compound & symmetry & theory & remark & result \\
\hline
Ca$_2$RhAs$_2$ & C2/m & r²SCAN & - & 44 component of the elastic stiffness tensor in Voigt notation 35.1 GPa; 55 component of the elastic stiffness tensor in Voigt notation 36.7 GPa; 66 component of the elastic stiffness tensor in Voigt notation 46.1 GPa; 15 component of the elastic stiffness tensor in Voigt notation 0.0 GPa; 25 component of the elastic stiffness tensor in Voigt notation -1.2 GPa; 35 component of the elastic stiffness tensor in Voigt notation 8.9 GPa \\
MgPd$_3$Zn$_2$ & P4/mmm & r²SCAN & - & 11 component of the elastic stiffness tensor in Voigt notation 211 GPa; 12 component of the elastic stiffness tensor in Voigt notation 83.7 GPa; 13 component of the elastic stiffness tensor in Voigt notation 117 GPa; 33 component of the elastic stiffness tensor in Voigt notation 167 GPa; 44 component of the elastic stiffness tensor in Voigt notation 79.3 GPa; 66 component of the elastic stiffness tensor in Voigt notation 54.8 GPa \\
Sc2PdSn2 & C2/m & r²SCAN & - & 11 component of the elastic stiffness tensor in Voigt notation 141 GPa; 12 component of the elastic stiffness tensor in Voigt notation 66.9 GPa; 13 component of the elastic stiffness tensor in Voigt notation 55.4 GPa; 22 component of the elastic stiffness tensor in Voigt notation 130 GPa; 23 component of the elastic stiffness tensor in Voigt notation 80.9 GPa; 33 component of the elastic stiffness tensor in Voigt notation 129 GPa \\
DyPtF$_7$ & P2$_1$/c & r²SCAN & - & 44 component of the elastic stiffness tensor in Voigt notation 57.4 GPa; 55 component of the elastic stiffness tensor in Voigt notation 52.0 GPa; 66 component of the elastic stiffness tensor in Voigt notation 41.0 GPa; 15 component of the elastic stiffness tensor in Voigt notation 24.4 GPa; 25 component of the elastic stiffness tensor in Voigt notation -18.8 GPa; 35 component of the elastic stiffness tensor in Voigt notation -1.4 GPa \\
Sc2In2S & R-3m & r²SCAN & - & 11 component of the elastic stiffness tensor in Voigt notation 109 GPa; 12 component of the elastic stiffness tensor in Voigt notation 30.4 GPa; 13 component of the elastic stiffness tensor in Voigt notation 48.3 GPa; 33 component of the elastic stiffness tensor in Voigt notation 156 GPa; 44 component of the elastic stiffness tensor in Voigt notation 18.0 GPa; 14 component of the elastic stiffness tensor in Voigt notation 9.9 GPa \\
C$_6$H$_6$Li$_2$O$_6$ & C2/m & r2SCAN+rVV10 & - & 46 component of the elastic stiffness tensor in Voigt notation -1.6 GPa \\
Ba2AgGaS4 & P21/c & r2SCAN+rVV10 & - & 11 component of the elastic stiffness tensor in Voigt notation 109 GPa; 12 component of the elastic stiffness tensor in Voigt notation 28.8 GPa; 13 component of the elastic stiffness tensor in Voigt notation 41.4 GPa; 22 component of the elastic stiffness tensor in Voigt notation 57.7 GPa; 23 component of the elastic stiffness tensor in Voigt notation 39.9 GPa; 33 component of the elastic stiffness tensor in Voigt notation 83.6 GPa \\
Cs$_2$TeBr$_4$Cl$_2$ & I4/mmm & r2SCAN+rVV10 & - & 11 component of the elastic stiffness tensor in Voigt notation 29.1 GPa; 12 component of the elastic stiffness tensor in Voigt notation 6.9 GPa; 13 component of the elastic stiffness tensor in Voigt notation 10.6 GPa; 33 component of the elastic stiffness tensor in Voigt notation 23.3 GPa; 44 component of the elastic stiffness tensor in Voigt notation 10.7 GPa; 66 component of the elastic stiffness tensor in Voigt notation 5.7 GPa \\
RuAsSe & P21/c & r²SCAN & - & 11 component of the elastic stiffness tensor in Voigt notation 288 GPa; 12 component of the elastic stiffness tensor in Voigt notation 73.2 GPa; 13 component of the elastic stiffness tensor in Voigt notation 73.3 GPa; 22 component of the elastic stiffness tensor in Voigt notation 345 GPa; 23 component of the elastic stiffness tensor in Voigt notation 63.0 GPa; 33 component of the elastic stiffness tensor in Voigt notation 298 GPa \\
V$_{12}$AuSi$_3$ & Pmmm & r²SCAN & - & 44 component of the elastic stiffness tensor in Voigt notation 76.7 GPa; 55 component of the elastic stiffness tensor in Voigt notation 93.4 GPa; 66 component of the elastic stiffness tensor in Voigt notation 87.2 GPa \\
Ag2GeTeO6 & R3 & r²SCAN & - & 15 component of the elastic stiffness tensor in Voigt notation 0.7 GPa \\
Pd8Cu2Ge & C2/m & r²SCAN & - & 46 component of the elastic stiffness tensor in Voigt notation -4.8 GPa \\
Y$_5$Sc & Cm & r²SCAN & - & 11 component of the elastic stiffness tensor in Voigt notation 79.3 GPa; 12 component of the elastic stiffness tensor in Voigt notation 20.6 GPa; 13 component of the elastic stiffness tensor in Voigt notation 21.9 GPa; 22 component of the elastic stiffness tensor in Voigt notation 83.7 GPa; 23 component of the elastic stiffness tensor in Voigt notation 27.9 GPa; 33 component of the elastic stiffness tensor in Voigt notation 80.3 GPa \\
Mg2AgZnGa & P21/m & r²SCAN & - & 11 component of the elastic stiffness tensor in Voigt notation 79.8 GPa; 12 component of the elastic stiffness tensor in Voigt notation 45.2 GPa; 13 component of the elastic stiffness tensor in Voigt notation 53.2 GPa; 22 component of the elastic stiffness tensor in Voigt notation 114 GPa; 23 component of the elastic stiffness tensor in Voigt notation 41.0 GPa; 33 component of the elastic stiffness tensor in Voigt notation 116 GPa \\
ZrCuGa & P-6m2 & r²SCAN & - & 11 component of the elastic stiffness tensor in Voigt notation 247 GPa; 12 component of the elastic stiffness tensor in Voigt notation 92.1 GPa; 13 component of the elastic stiffness tensor in Voigt notation 77.4 GPa; 33 component of the elastic stiffness tensor in Voigt notation 204 GPa; 44 component of the elastic stiffness tensor in Voigt notation 100 GPa \\
Au5In2Ga2 & C2/m & r²SCAN & elastically unstable & 44 component of the elastic stiffness tensor in Voigt notation -2.3 GPa; 55 component of the elastic stiffness tensor in Voigt notation 14.7 GPa; 66 component of the elastic stiffness tensor in Voigt notation 2.8 GPa; 15 component of the elastic stiffness tensor in Voigt notation 4.1 GPa; 25 component of the elastic stiffness tensor in Voigt notation -3.4 GPa; 35 component of the elastic stiffness tensor in Voigt notation -3.4 GPa \\
Sr8Cr3N8 & C2/m & r²SCAN & - & 11 component of the elastic stiffness tensor in Voigt notation 102 GPa; 12 component of the elastic stiffness tensor in Voigt notation 40.6 GPa; 13 component of the elastic stiffness tensor in Voigt notation 29.6 GPa; 22 component of the elastic stiffness tensor in Voigt notation 132 GPa; 23 component of the elastic stiffness tensor in Voigt notation 43.7 GPa; 33 component of the elastic stiffness tensor in Voigt notation 113 GPa \\
C$_{12}$H$_{34}$Cl$_2$N$_4$O$_2$P$_2$Pt & P-1 & r2SCAN+rVV10 & - & 11 component of the elastic stiffness tensor in Voigt notation 18.0 GPa; 12 component of the elastic stiffness tensor in Voigt notation 9.3 GPa; 13 component of the elastic stiffness tensor in Voigt notation 9.2 GPa; 22 component of the elastic stiffness tensor in Voigt notation 20.4 GPa; 23 component of the elastic stiffness tensor in Voigt notation 13.0 GPa; 33 component of the elastic stiffness tensor in Voigt notation 24.9 GPa \\
La$_2$Ir$_4$SnSb$_3$ & P-4m2 & r²SCAN & - & 11 component of the elastic stiffness tensor in Voigt notation 185 GPa; 12 component of the elastic stiffness tensor in Voigt notation 97.2 GPa; 13 component of the elastic stiffness tensor in Voigt notation 134 GPa; 33 component of the elastic stiffness tensor in Voigt notation 198 GPa; 44 component of the elastic stiffness tensor in Voigt notation 47.9 GPa; 66 component of the elastic stiffness tensor in Voigt notation 29.9 GPa \\
rhombohedral Ca2Pd6ZnB & R-3m & r²SCAN & - & 11 component of the elastic stiffness tensor in Voigt notation 170 GPa; 12 component of the elastic stiffness tensor in Voigt notation 69.2 GPa; 13 component of the elastic stiffness tensor in Voigt notation 86.3 GPa; 33 component of the elastic stiffness tensor in Voigt notation 137 GPa; 44 component of the elastic stiffness tensor in Voigt notation 43.6 GPa; 14 component of the elastic stiffness tensor in Voigt notation -17.5 GPa \\
Y$_2$Ir$_3$Ge$_5$ & Ibam & r²SCAN & - & 11 component of the elastic stiffness tensor in Voigt notation 235 GPa; 12 component of the elastic stiffness tensor in Voigt notation 123 GPa; 13 component of the elastic stiffness tensor in Voigt notation 118 GPa; 22 component of the elastic stiffness tensor in Voigt notation 257 GPa; 23 component of the elastic stiffness tensor in Voigt notation 109 GPa; 33 component of the elastic stiffness tensor in Voigt notation 196 GPa \\
NbZnAl$_2$ & P4/mmm & r²SCAN & - & 11 component of the elastic stiffness tensor in Voigt notation 227 GPa; 12 component of the elastic stiffness tensor in Voigt notation 104 GPa; 13 component of the elastic stiffness tensor in Voigt notation 77.4 GPa; 33 component of the elastic stiffness tensor in Voigt notation 248 GPa; 44 component of the elastic stiffness tensor in Voigt notation 91.4 GPa; 66 component of the elastic stiffness tensor in Voigt notation 118 GPa \\
tetragonal NdCo2B2 & I4/mmm & r²SCAN & - & 11 component of the elastic stiffness tensor in Voigt notation 325 GPa; 12 component of the elastic stiffness tensor in Voigt notation 100 GPa; 13 component of the elastic stiffness tensor in Voigt notation 83.8 GPa; 33 component of the elastic stiffness tensor in Voigt notation 207 GPa; 44 component of the elastic stiffness tensor in Voigt notation 83.9 GPa; 66 component of the elastic stiffness tensor in Voigt notation 145 GPa \\
CuMnCr$_4$Se$_8$ & F-43m & r²SCAN & - & 11 component of the elastic stiffness tensor in Voigt notation 109 GPa; 12 component of the elastic stiffness tensor in Voigt notation 60.1 GPa; 44 component of the elastic stiffness tensor in Voigt notation 29.2 GPa \\